{"formula": "CaLaIrO6", "sg": "P-31c", "xc": "r2SCAN meta-GGA", "N(EF) including spin-orbit coupling [per eV per atom]": 0.50}
{"formula": "Ba6Pd2I3Cl", "sg": "C2/m", "xc": "r²SCAN+rVV10", "N(EF) including spin-orbit coupling [per eV per atom]": 0.47}
{"formula": "SbTe", "sg": "Imm2", "xc": "r²SCAN+rVV10", "N(EF) including spin-orbit coupling [per eV per atom]": 0.014}
{"formula": "Rb5IrO6", "sg": "C2/m", "xc": "r2SCAN meta-GGA", "N(EF) including spin-orbit coupling [per eV per atom]": 0.28}
{"formula": "La4AuN2", "sg": "Cmcm", "xc": "r2SCAN meta-GGA", "N(EF) including spin-orbit coupling [per eV per atom]": 0.74}
{"formula": "SrAu3Bi3", "sg": "P63/m", "xc": "r²SCAN+rVV10", "N(EF) including spin-orbit coupling [per eV per atom]": 0.28}
{"formula": "RaFeAsO", "sg": "P4/nmm", "xc": "r2SCAN meta-GGA", "N(EF) including spin-orbit coupling [per eV per atom]": 0.69}
{"formula": "Ga2BiAs", "sg": "I-42d", "xc": "r²SCAN+rVV10", "N(EF) including spin-orbit coupling [per eV per atom]": 0.002}
{"formula": "BaPbSn", "sg": "P3m1", "xc": "r2SCAN meta-GGA", "N(EF) including spin-orbit coupling [per eV per atom]": 0.017}
{"formula": "NbPt", "sg": "Pmma", "xc": "r2SCAN meta-GGA", "N(EF) including spin-orbit coupling [per eV per atom]": 0.55}